formula & symmetry & theory & result \\
\hline
SrNiSi2O6 & C2/c & r2SCAN+U & hole eff. mass (3° from c) 4.2 mₑ; m$_{h}$* (∥ b) 6.4 mₑ; effective mass of holes at 3° to the bc-plane normal 34 mₑ \\
SrLiCsCl$_{4}$ & P2$_{1}$/m & r2SCAN+rVV10 & m$_{h}$* (∥ b) 0.64 mₑ; hole effective mass at 2° from the a axis 9.6 mₑ; valence-band hole effective mass at an angle of 2° to the reciprocal axis c* 38 mₑ \\
WZrSr$_{2}$O$_{6}$ & P$\bar{1}$ & r2SCAN+U & valence-band hole effective mass at an angle of 15° to the reciprocal axis c* 3.8 mₑ; effective hole mass 17° away from the [1$\bar{1}$0] direction 3.8 mₑ; effective hole mass 9° away from the [110] direction 5.9 mₑ \\
MnMg$_{30}$CaO$_{32}$ & P4/mmm & r2SCAN+U & basal-plane hole effective mass 25 mₑ \\
CsAlS3 & Cc & r2SCAN+rVV10 & m$_{h}$* (⊥ bc plane) 1.8 mₑ; m$_{h}$* (∥ b) 1.8 mₑ; effective hole mass along the crystallographic c axis 3.0 mₑ \\
Sn$_{2}$PaTl$_{3}$S$_{6}$ & C2/m & r2SCAN+rVV10 & m$_{h}$* (∥ b) 0.49 mₑ; hole effective mass at 14° from the a axis 0.74 mₑ; valence-band hole effective mass at an angle of 14° to the reciprocal axis c* 1.9 mₑ \\
C$_{9}$H$_{12}$ClN$_{3}$O$_{4}$ & P$\bar{1}$ & r2SCAN+rVV10 & hole effective mass at 3° from the a axis 3.2 mₑ; hole effective mass at 4° from the b axis 18 mₑ \\
C$_{9}$H$_{14}$BrCl$_{3}$ & P$\bar{1}$ & r2SCAN+rVV10 & hole effective mass at 5° from the a axis 13 mₑ; hole eff. mass (12° from c) 21 mₑ \\
CrCa$_{2}$AsO$_{6}$ & P2$_{1}$/m & r2SCAN+U & m$_{h}$* (∥ b) 3.2 mₑ; valence-band hole effective mass at an angle of 6° to the reciprocal axis c* 4.7 mₑ; hole effective mass at 6° from the a axis 16 mₑ \\
KBeInCl4 & P21/m & r2SCAN+rVV10 & m$_{h}$* (∥ b) 0.75 mₑ; valence-band hole effective mass at an angle of 16° to the reciprocal axis c* 1.8 mₑ; hole effective mass at 16° from the a axis 14 mₑ \\
Na3La2UTe6 & C2/m & r2SCAN+rVV10 & m$_{h}$* (∥ b) 3.8 mₑ; effective hole mass 29° away from the [101] direction 26 mₑ \\
CrSrNaO$_{4}$ & P2$_{1}$/m & r2SCAN+U & hole effective mass at 3° from the a axis 6.0 mₑ; m$_{h}$* (∥ b) 7.4 mₑ; valence-band hole effective mass at an angle of 3° to the reciprocal axis c* 18 mₑ \\
C$_{12}$H$_{10}$N$_{2}$PtS$_{2}$ & C2/c & r2SCAN+rVV10 & m$_{h}$* (∥ b) 2.4 mₑ; hole eff. mass (3° from c) 5.7 mₑ; effective mass of holes at 3° to the bc-plane normal 19 mₑ \\
CrAgBaTe$_{3}$ & P2$_{1}$/m & r2SCAN+rVV10 & m$_{h}$* (∥ b) 0.20 mₑ; m$_{h}$* (⊥ bc plane) 0.93 mₑ; effective hole mass along the crystallographic c axis 1.6 mₑ \\
MoNpCdO$_{6}$ & P4$_{2}$nm & DFT-r2SCAN & basal-plane hole effective mass 25 mₑ; effective hole mass along the crystallographic c axis 20 mₑ \\
BeTe & P4$_{2}$/mnm & DFT-r2SCAN & basal-plane hole effective mass 0.48 mₑ; effective hole mass along the crystallographic c axis 0.97 mₑ \\
SrGdCuSe3 & Pnma & r2SCAN+rVV10 & m$_{h}$* (∥ b) 0.50 mₑ; hole effective mass along a 1.4 mₑ; effective hole mass along the crystallographic c axis 2.1 mₑ \\
MgNpS3 & P21/m & DFT-r2SCAN & effective hole mass 8° away from the [10$\bar{1}$] direction 0.21 mₑ; m$_{h}$* (∥ b) 0.64 mₑ; effective hole mass 10° away from the [101] direction 0.90 mₑ \\
AgGaSiSe4 & I-4 & r2SCAN+rVV10 & basal-plane hole effective mass 0.91 mₑ; effective hole mass along the crystallographic c axis 1.7 mₑ \\
V$_{2}$ZnCl$_{6}$ & C2/m & r2SCAN+U+rVV10 & m$_{h}$* (∥ b) 7.5 mₑ; effective mass of holes at 5° to the bc-plane normal 13 mₑ; hole eff. mass (5° from c) 36 mₑ \\
Rb3Sc2NpTe6 & C2/m & r2SCAN+rVV10 & m$_{h}$* (∥ b) 0.76 mₑ; hole effective mass along a 0.95 mₑ; m$_{h}$* (⊥ ab plane) 8.4 mₑ \\
Cs2PuO2Br4 & C2/m & r2SCAN+rVV10 & effective hole mass 22° away from the [101] direction 1.2 mₑ; m$_{h}$* (∥ b) 1.8 mₑ; effective hole mass 15° away from the [10$\bar{1}$] direction 6.1 mₑ \\
SbF$_{5}$ & I4/m & r2SCAN+rVV10 & basal-plane hole effective mass 15 mₑ; effective hole mass along the crystallographic c axis 20 mₑ \\
Na2TlLaBr6 & R3 & r2SCAN+rVV10 & basal-plane hole effective mass 3.0 mₑ; effective hole mass along the crystallographic c axis 14 mₑ \\